DFT results

At the ωB97M-V//ωB97X-D3(BJ) level, the gas-phase dissociative ionization e⁻ + HfCp2(OH)2 → HfCp2(OH)⁺ + OH + 2 e⁻ (remark: not checked against measurements) shows a thermochemical reaction threshold ΔE(0 K) of 10.31 eV. According to hybrid DFT (HSE06), Mo3Re2C (space group P4132) (r2SCAN structure) has an average Fermi velocity of 2.42 ×10⁵ m/s. According to r2SCAN+rVV10, the reaction Si-N + H2 → Si-H + H-N of one molecule with one Si-N bond in silicon-rich amorphous SiN:H containing 13 at.% hydrogen (modeled as Si52N56H16) (a single typical 1.71 Å bond between the attacked Si (bound to 4 N) and the leaving N (bound to 3 Si, angles to the bond 105° and 117°)) (remark: this method missed its lab check on reaction energies; the glass is a bond-switching model; the attacked bond doesn't fully break) has a reaction energy relative to the gas-phase molecule and the pristine glass (negative = exothermic) of 1.12 eV. At the hybrid DFT (HSE06) level, Ru(B) in zincblende boron phosphide (remark: less sure for a partly filled d or f shell) shows an ε(+/0) − Ev of 1.16 eV, an Ec − ε(+/0) of 0.80 eV, an ε(0/−) − Ev of 1.64 eV and an Ec − ε(0/−) of 0.32 eV. According to r2SCAN-D4//ωB97X-D3(BJ), the vapor-phase elimination of atomic Cl from HfFCl3 to give HfFCl2 (remark: not checked against measurements) has a bond dissociation energy (BDE) at 0 K of 5.26 eV. According to DFT (r2SCAN), an O atom (bonded to 2 Ga and 1 Zn; 3.03 Å from the defect) at an O vacancy (charge 0; the missing O was bonded to 1 In, 1 Ga and 1 Zn; nearest metals Zn at 1.7 Å, In at 2.0 Å, Ga at 2.6 Å, Zn at 3.2 Å and Ga at 3.6 Å) in amorphous In-Ga-Zn oxide (In:Ga:Zn = 1:3:2) (remark: such values missed their lab check; a learned potential made the glass) has a C_Q(¹⁷O) of 5.47 MHz and a ηQ of 0.45. At the r2SCAN-D4//ωB97X-D3(BJ) level, gaseous ZrI2⁻ (doublet, anion of: zirconium diiodide) (remark: a ground state's spin is unsure) shows an electronic energy of the quartet relative to the doublet of -0.13 eV. According to DFT (r2SCAN), the intrinsic Frank partial in silicon (space group Fd-3m) (Burgers vector 1/3⟨111⟩, line along ⟨110⟩, fault plane (111), core structure: 5/7 ring, with every atom fourfold, dipole array with cores 16 Å apart) (remark: not checked against measurements) has a minimum bond angle at the core of 85 degrees, a max. bond angle in the core region of 134 degrees, a lowest Voronoi volume change per atom with respect to the bulk, dislocation core of -10.0 % and a max. ΔV/V_bulk of the atomic Voronoi cells at the core of 9.8 %. At the RPBE on rescaled r2SCAN geometries level, a self-supporting film (orientation (10-10), thickness 1.41 nm) of ruthenium (space group P63/mmc) (12 atomic layers, both surfaces Ru-terminated and cleaved 0.78 Å above the next layer, T = 300 K, transport along [1-210]) (remark: not checked against measurements; functionals differ widely on its moments) shows a ballistic conductance per unit width at E − EF = -0.2 eV of 21.4 G₀/nm, a ballistic conductance per unit width at E − EF = -0.1 eV of 23.0 G₀/nm, a ballistic conductance per unit width at E − EF = +0.1 eV of 24.8 G₀/nm and a ballistic conductance per unit width at E − EF = +0.2 eV of 24.4 G₀/nm. At the B2GP-PLYP-D3(BJ)//ωB97X-D3(BJ) level, the gas-phase electron-impact dissociative ionization CuClBr + e⁻ → Cl⁺ + CuBr + 2e⁻ (remark: not checked against measurements; the double hybrid and the other functionals disagree) shows a thermochemical reaction threshold ΔE(0 K) of 14.67 eV. According to r2SCAN with HSE06 band edges, a vanadium dopant on a Zr site in zirconia (space group Pca21) (remark: such peaks were too low in GaN; this method missed its lab check on levels) has a PL peak position for radiative hole capture by the -1 charge state of 1.79 eV. At the HSE06 on r2SCAN geometries level, the 14 Ga atoms in amorphous mixed oxide of indium, gallium and zinc in the atomic proportions 2:1:2 (non-defective cell, melt-quench realization 3) (remark: such values missed their lab check; a learned potential made the glass) shows a mean absolute ⁷¹Ga quadrupolar coupling constant C_Q over all sites of 16.5 MHz, a mean abs(C_Q) of ⁷¹Ga (10 sites, Ga–O CN = 4) of 18.4 MHz and a mean abs(C_Q) of ⁷¹Ga (4 sites, Ga–O CN = 5) of 12.0 MHz. At the rev-vdW-DF2 level, CuAl2(001) (θ phase, Al termination) with In on one top-plane Al site shows a Δz of In from the topmost clean-surface atoms (positive outward) of 0.52 Å, an off-centre displacement of the indium atom of 0.53 Å, an In–Cu nearest-neighbour distance of 2.74 Å, an In–Al nearest-neighbour distance of 2.86 Å, an In Bader charge of 0.05 e and a maximum displacement of the host atoms of 0.15 Å. According to harmonic transition-state theory on RPBE//rev-vdW-DF2, N2_ads → 2 N_ads on Mo(110) (CN precoverage = 5.3 nm⁻²) (surface cell area 1.12 nm²) (remark: the layer rearranges into a higher form than its reference, and a lower one may exist) has a log10 of the backward rate constant in site⁻¹ s⁻¹ at 300 °C and unit coverages of -10.3. According to harmonic transition-state theory on rev-vdW-DF2, the *Al(N(CH3)2)2 + *TiCl4 → *Al(N(CH3)2)2Cl + *TiCl3 step over the Al-terminated γ-TiAl (110) facet (remark: this method missed its lab check on barriers; the program warned about an electronic state; close to its periodic image, so may depend on the cell's size; a lower minimum lies just before the saddle) has a log10 k_fwd (s⁻¹ per site, unit coverages) at 200 °C of 8.3, a log10 k_fwd (s⁻¹ per site, unit coverages) at 300 °C of 9.2 and a log10 k_fwd (s⁻¹ per site, unit coverages) at 400 °C of 9.8. At the r2SCAN+rVV10 level, wurtzite Al0.75Sc0.25N doped with Hf (6.25% of cation sites), charge-compensated by cation vacancies (2.08% of cation sites) ((0001) film, +2% biaxial strain, one Al32Sc12Hf3N48 SQS) shows a mean in-plane Born effective charge of N (plane normal to c) of -2.74 e and a mean c-axis Born effective charge of N of -3.04 e.